DFT results

At the harmonic transition-state theory on RPBE//rev-vdW-DF2 level, bromine transfer from adsorbed SiBr$_3$I to the Si-terminated (10$\bar{1}$1) surface of hexagonal MoSi$_2$ to form adsorbed SiBr$_2$I (remark: the surface itself rearranges; the reactant is unbound in this method, so this means little) shows a log10 of the forward rate constant in s⁻¹ at 200 °C of 4.3, a log10 of the forward rate constant in s⁻¹ at 300 °C of 5.8 and a log10 of the forward rate constant in s⁻¹ at 400 °C of 6.8.
At the DFT-r2SCAN level, a substitutional C atom paired with a substitutional Bi atom in diamond cubic silicon in Fd$\bar{3}$m (charge +1, C3v symmetry, local vibrational mode: the only one, 2-fold degenerate) shows a mode kinetic energy fraction on the defect C of 0.81, a kinetic energy fraction of the mode localised on the largest contributor of the 3 Si neighbours at 1.99 Å from the defect C of 0.06, a squared amplitude of the normalized mass-weighted eigenvector on a Si atom 1.99 Å from the defect C, 2nd largest of 3 such values of 0.06 and a kinetic energy fraction of the mode localised on the 3rd largest contributor of the 3 Si neighbours at 1.99 Å from the defect C of 0.06.
According to r²SCAN+rVV10, one Kr atom in glassy Si$_2$N$_2$O (at one cell's bottleneck, in a ring of 6 Si, 3 N and 3 O atoms, centred 1.46 Å from the nearest atom of the undisturbed glass, closest contact Kr to Si 2.24 Å) (remark: not checked against measurements; a learned potential made the glass; bonds of the glass change; counted from a lower form of the glass) has a migration barrier from the lowest-energy site to the highest saddle point on the most favorable path through the glass of 6.93 eV.
According to PBE0-D3(BJ)//ωB97X-D3(BJ), the gas-phase dissociative electron attachment e⁻ + CHI3 → CHI2 + I⁻ (remark: not checked against measurements) has a thermodynamic threshold (T = 0 K) of -1.12 eV.